DFT (PBEsol) predicts that a (11-20) slab of HgGeSe (P3m1, trigonal) (9.8 Å thick) has an average nearest-neighbor distance of 2.599 Å, a distance between the top and bottom atomic planes of the slab of 7.628 Å and a min. internuclear distance of 2.466 Å.
DFT (r2SCAN) gives C_B in BaScB2O6 (R-3, rhombohedral) (substituted fraction x = 1/8) a density of states within about 0.4 eV of the Fermi energy of 0.375 states/eV per atom.
SCAN+rVV10 gives neutral Va_Ag (10-fold site) in Ag4Zn2Al (Cmmm, orthorhombic) (periodic cell with 28 atoms) (remark: doubtful) a density of states within about 0.4 eV of the Fermi energy of 0.286 states/eV per atom.
PET-OMAD-S (machine-learned potential) predicts that La2Pd2SiAs (P-6m2, hexagonal) has a heat of formation of -1.11 eV atom⁻¹.
PET-OMAD-S (machine-learned potential) predicts that Ba3SrAu6 (Amm2) has a heat of formation of -0.64 eV atom⁻¹.
hybrid DFT (HSE06) predicts that the (010) surface of PtPd5Cu6 (Cmmm) (12.6 Å film) (remark: doubtful) has a density of states within about 0.2 eV of the Fermi energy of 0.368 states/eV per atom.
N12 gives neutral Va_Al in Ni6AlTe2 (Cm, monoclinic) (periodic cell with 36 atoms) a density of states within about 0.4 eV of the Fermi energy of 0.936 states/eV per atom.
SevenNet-l3i5 (machine-learned potential) gives a (100) slab of LaHfNbN3 (P2_1/m, monoclinic) (11.1 Å thick) a surface formation energy of 1.64 J m⁻².
hybrid DFT (HSE06) predicts that a slab cut parallel to the (100) plane of Cs3Rb2I5 (~8 Å thick ({211} of the parent cubic lattice), outermost Cs replaced by Tl) has a calculated smallest valence-to-conduction band gap at the same k-point of 2.995 eV.
DFT (PBEsol) predicts that As_Ge (9-fold site) in NiCo2Ge2 (Pmma, orthorhombic) (substituted fraction x = 1/12) has a substitution energy E_sub of 0.19 eV.
DFT (PBEsol) predicts that Fr4HfTe4 (I-42m) has a static dielectric constant of 7.8.
DFT (r2SCAN) predicts that Sc6CuAuAl4 (I4/mmm, tetragonal) has a volume of 19.0 Å3/atom.
DFT (r2SCAN) gives In5As4Sb (Cm) a unit cell dimension a of 7.586 Å, a b lattice parameter of 21.93 Å and a c of 4.386 Å.
DFT (PBEsol) gives V4Co3Ru (Im-3m, cubic) a density of states within about 0.4 eV of the Fermi energy of 1.148 states/eV per atom, an electron spin polarization in an energy window around E_F of 34.00 %, a largest on-site spin moment of 1.246 μ_B and a mixing energy relative to VRu and VCo in the Pm-3m structure of -2.318 meV atom⁻¹.
hybrid DFT (HSE06) predicts that a (001) slab of Li2TeS3 (P2_1/c, monoclinic) (3.8 Å thick) has an E_vac − E_VBM of 6.42 eV.
DFT (PBEsol) predicts that neutral Va_Ga in MgRh2Ga4 (P4_2/mnm, tetragonal) (periodic cell with 28 atoms) has a density of states within about 0.4 eV of the Fermi energy of 0.391 states/eV per atom.
DFT (PBEsol) gives TiMo3 (Fm-3m) a density of states within about 0.2 eV of the Fermi energy of 0.778 states/eV per atom and an average electron speed at the Fermi level of 5.731 10⁵ m/s.
DFT (LDA) gives the (001) surface of Zr3CoGe2 (Pnma) (15.6 Å film) a vacuum work function of 4.24 eV.
hybrid DFT (HSE06) gives a (11-20) slab of LaFe2Si (R3m, rhombohedral) (3.9 Å thick) (remark: doubtful: it includes the strain energy of another functional's geometry) a surface formation energy of 1.30 J m⁻².
r²SCAN+rVV10 predicts that Cu_Ni (next to 12 Al) in Ni3Al8 (C2/m, monoclinic) (substituted fraction x = 1/9) has a density of states within about 0.4 eV of the Fermi energy of 0.440 states/eV per atom.
rVV10 gives Au_Mo in alpha-MoO3 (Pnma, orthorhombic) (12.5% Au substitution) (remark: doubtful: the cell isn't fully relaxed) a M_tot per cell of 1 μ_B and a largest on-site spin moment of 0.758 μ_B.
DFT (r2SCAN) predicts that ZrSn2PtSe8 (C2, monoclinic) has an average electron effective mass of 0.71 m_0.
HSEsol gives SrCuGa2Al (I-4m2, tetragonal) a density of states within about 0.4 eV of the Fermi energy of 0.299 states/eV per atom.
r²SCAN-L predicts that Au substituting for Ni (11-fold site) in Ni5Si2 (P2/m) (1 in 20) has a density of states within about 0.4 eV of the Fermi energy of 0.565 states/eV per atom.
hybrid DFT (HSE06) gives a neutral N interstitial in Ba3ScTi2O9 (P-3m1) (30-atom cell) a M_tot per cell of 1 μ_B and a largest on-site spin moment of 0.384 μ_B.
DFT (r2SCAN) predicts that As_Sn (site 3 of 6) in SiSn (Pm, monoclinic) (substituted fraction x = 1/12) has a calculated ε(lowest unoccupied) − ε(highest occupied) of 0.000 eV.
hybrid DFT (HSE06) gives a (100) slab of Pb2SnSSe2 (Imm2, orthorhombic) (6.3 Å thick) an average nearest-neighbor distance of 2.759 Å, a distance between the top and bottom atomic planes of the slab of 4.293 Å and a min. internuclear distance of 2.552 Å.
HISS predicts that a (010) slab of monoclinic Ba2BiSbO6 (6.0 Å thick) has a calculated E_gap of 4.36 eV.
HSEsol gives the (100) surface of YCoSb2 (P4/nmm) (8.5 Å film) a magnetic moment per atom of 0.42 μB/atom.
DFT (r2SCAN) gives Sn4PbSe5S (C2/m) a density of states within about 0.4 eV of the Fermi energy of 0.376 states/eV per atom and a mixing energy relative to Sn5Se5S and Pb5Se5S in the C2/m structure of -15.32 meV atom⁻¹.
PBEsol+DMFT predicts that Mn4ZnN3 (P63/mmc) has a largest lasting magnetic moment of any d shell in the paramagnetic regime of 2.762 μ_B and a largest instantaneous d-shell magnetic moment of 3.130 μ_B.
DFT (r2SCAN) predicts that MgSc2O (R3m, rhombohedral) has a heat of formation of -1.56 eV atom⁻¹.